1. chalcopyrite ZnSiAs2 [I-42d], -3% biaxial strain in the (001) plane, other dimensions held: DFT-PBEsol average distance from each atom to its closest neighbor 2.342 Å, smallest first-neighbour distance of zinc 2.382 Å, maximum distance from Zn to its first-shell neighbors 2.382 Å
2. SnGe2O6 [C2]: LDA (VWN) calculated VBM–CBM gap 2.43 eV
3. RuTe2 [Pa-3]: HSE03 calculated Eg (direct) 0.767 eV
4. GaAl2Sc3N6 [Pmm2]: mBJ conduction-band effective mass 0.50 m0
5. Li5NCl2 [R-3m], uniaxial strain ∥ [1-100]: +1.5%: DFT (r2SCAN) static dielectric constant 10.1
6. Zn5MgO6 [P-3m1]: DFT-PBE calculated VBM–CBM gap 1.09 eV
7. ω-Ti: DFT-PBE elastic-constant Debye temperature TD 469.6 K; vs lab value: Ti (α, A3, P63/mmc): Debye temperature = 415 K
8. PbSe, two-dimensional structure: LAK IP 4.75 eV
9. As4Se3S3, two-dimensional structure, +2% uniaxial strain along the shortest lattice vector: hybrid DFT (HSE06) calculated VBM–CBM gap 2.93 eV
10. HgMgSe2 [R3m]: DFT (LDA) crystal density 5.976 g/cm^3, average distance from each atom to its closest neighbor 2.568 Å, lattice constant a 4.244 Å, c-axis lattice parameter 20.46 Å, mean distance d_avg of the 4 nearest atoms from the Hg site 2.621 Å
11. In4PO4I [C2/m], at the lattice parameters of Bi4PO4I: DFT-PBEsol density of states within about 0.2 eV of the Fermi energy 0.154 states/eV per atom
12. AuCu3-type Sn3Y: DFT-PBEsol V/N 24.9 Å³ per atom
13. Ga4P2AsSb [Amm2]: GFN1-xTB (tight binding) V/N 24.3 Å³ per atom
14. 2H-CuScO2, (10-10) in-plane biaxial strain of +1.2%: PET-OMat-S+D3(BJ) (machine-learned potential) frequency of the lowest Γ-point optical mode (negative values denote imaginary frequencies) 34.78 1/cm
15. Hf4Zn3SnO12 [Im-3], uniaxial strain ∥ [110]: +1.6%: DFT-PBEsol calculated Eg (direct) 3.577 eV
16. SiSn [Imm2]: PW91 V/N 28.3 Å³ per atom